First-principles data

Q: What does LDA give for RhCuAl4 in I422?
A: The density of states within about 0.2 eV of the Fermi level is 0.404 states/eV per atom.

Q: What does GGA-PBEsol give for an ultrathin sheet of FeIBr?
A: The density of states within about 0.4 eV of the Fermi level is 0.943 states/eV per atom, the spin polarisation near the Fermi level is -90.38 % and the largest spin moment on one atom is 3.317 μB.

Q: What does r²SCAN give for a B1 PbSe(110) slab (8.6-Å-thick slab)?
A: The mean distance to the nearest neighbour is 2.861 Å, the distance between the film's outermost nuclei is 6.483 Å and the shortest distance between two atoms is 2.856 Å.

Q: What does GGA-PBEsol give for an ordered W<sub>0.5</sub>Mo<sub>0.5</sub>N(11-20) slab in P3m1 (7.3-Å-thick slab)?
A: The mean distance to the nearest neighbour is 1.977 Å, the distance between the film's outermost nuclei is 6.170 Å and the shortest distance between two atoms is 1.926 Å.

Task: estimate the r2SCAN+D3(BJ) result for an ultrathin sheet of Mg<sub>3</sub>ICl<sub>5</sub> in P31m (1L nanosheet).
Answer: electron affinity 1.66 eV

Task: estimate the HSE06@PBE result for a substitutional gallium impurity at the aluminum site (next to 4 As) in Al<sub>3</sub>InPAs<sub>3</sub> in Pm (1 out of 12).
Answer: calculated widest gap near the Fermi level 2.146 eV and calculated gap between filled and empty levels 2.146 eV

Q: What does GGA-PBE give for Hf<sub>3</sub>Zr<sub>3</sub>N<sub>4</sub>O<sub>6</sub> in Cm?
A: The lattice constant a is 10.59 Å, the lattice constant b is 4.065 Å and the lattice constant c is 10.66 Å.

Task: estimate the HSE06@PBE result for PbGeSi<sub>4</sub>N<sub>8</sub> in Pm.
Answer: calculated band gap 2.84 eV